According to DFT (r2SCAN), cubic Si [Fd-3m] (fully relaxed (001)[100] shear deformation) has an ε_⊥ (normal to the slip plane) at shear strain γ = 21% of 1.7 %.